Calculated properties

compound & space group & case & theory & remark & electron affinity [eV] \\
\hline
Ga2TeSe & - & sheet & DFT (PBE) & doubtful & 4.0 \\
ordered Hf$_{0.5}$Zr$_{0.5}$SSe & Cm, No. 8 & ultrathin sheet, 1L & PBE+D3(BJ) & - & 5.1 \\
K2PtC2 & P-3m1 & (11-20) surface, 10.2 Å film & DFT (PBEsol) & - & 1.7 \\
(11$\bar{2}$0)-oriented wurtzite BP surface & - & slab thickness = 7.9 Å & DFT-LDA & - & 4.8 \\